Computed values

Calculations on the aqueous species Hf(NH3)(OH)2(H2O)5²⁺ (singlet complex with a dodecahedral structure) with ωB97M-V/SMD//B3LYP-D4 with no outer waters yield a Hf–N(NH₃) WBI of 0.41, a Wiberg bond order of the Hf–hydroxide bond of 0.83, a smallest Wiberg bond order among the Hf–OH2 bonds of 0.27 and a largest Hf–water Wiberg bond order of 0.34.